DFT results

When CaAlGe (Pnma) is calculated with r²SCAN, the ε2^inter(3 eV) is 19 and the ε2^inter(5 eV) is 6.4.
When La2 Mg6 Sc1 (P6/mmm, no. 191) is calculated with r²SCAN, the ε2^inter(0.5 eV) is 69, the ε2^inter(0.75 eV) is 57, the ε2^inter(1 eV) is 47, the ε2^inter(1.25 eV) is 39, the ε2^inter(1.5 eV) is 28 and the ε2^inter(2 eV) is 17.
We ran r²SCAN+rVV10 on Ca2 La1 Ru1 (Cmcm, no. 63) and found that its ε2^inter(0.5 eV) is 34, its ε2^inter(0.75 eV) is 28, its ε2^inter(1 eV) is 26, its ε2^inter(1.25 eV) is 27, its ε2^inter(1.5 eV) is 25 and its ε2^inter(2 eV) is 16.
We ran r²SCAN on Mo5 Ta7 (Cmmm, no. 65) and found that its ε2^inter(0.5 eV) is 66, its ε2^inter(0.75 eV) is 39, its ε2^inter(1 eV) is 29, its ε2^inter(1.25 eV) is 23, its ε2^inter(1.5 eV) is 22 and its ε2^inter(2 eV) is 22.
We ran r²SCAN on B1 Ge1 Ta2 (P6_3/mmc, no. 194) and found that its ε2^inter(3 eV) is 18 and its ε2^inter(5 eV) is 13.
We ran r²SCAN on Ir1 Pt7 Rh4 (P-3m1, no. 164) and found that its ε2^inter(3 eV) is 12 and its ε2^inter(5 eV) is 4.3.
We ran r²SCAN on Sm3AlC (Pm-3m) and found that its ε2^inter(3 eV) is 11 and its ε2^inter(5 eV) is 6.2.
We ran r²SCAN on Cu4 Ge2 Si2 Y3 (Immm, no. 71) and found that its ε2^inter(0.5 eV) is 33, its ε2^inter(0.75 eV) is 19, its ε2^inter(1 eV) is 15, its ε2^inter(1.25 eV) is 15, its ε2^inter(1.5 eV) is 22 and its ε2^inter(2 eV) is 19.
We ran r²SCAN on Au8 Mg2 Sb1 (C2/m, no. 12) and found that its ε2^inter(3 eV) is 8.1 and its ε2^inter(5 eV) is 4.8.
When LaNiRhZn (R3m) is calculated with r²SCAN, the ε2^inter(3 eV) is 13 and the ε2^inter(5 eV) is 5.0.
When Cu7 Zn3 (C2/m, no. 12) is calculated with r²SCAN, the ε2^inter(3 eV) is 8.9 and the ε2^inter(5 eV) is 5.9.
When Ba3 Ge2 Zn2 (C2/m, no. 12) is calculated with r²SCAN, the ε2^inter(3 eV) is 12 and the ε2^inter(5 eV) is 5.8.
When Al1 Ga2 Ni1 Pt2 Zr3 (Amm2, no. 38) is calculated with r²SCAN, the ε2^inter(0.5 eV) is 6.0, the ε2^inter(0.75 eV) is 22, the ε2^inter(1 eV) is 32, the ε2^inter(1.25 eV) is 31, the ε2^inter(1.5 eV) is 29 and the ε2^inter(2 eV) is 26.
When Al2 In2 Sr1 (I4/mmm, no. 139) is calculated with r²SCAN, the ε2^inter(3 eV) is 20 and the ε2^inter(5 eV) is 4.0.
We ran r²SCAN on Ag1 Pd15 Sn4 (P4/mmm, no. 123) and found that its ε2^inter(3 eV) is 11 and its ε2^inter(5 eV) is 5.5.
When In3 Ru2 Y2 (C2/m, no. 12) is calculated with r²SCAN, the ε2^inter(3 eV) is 13 and the ε2^inter(5 eV) is 8.5.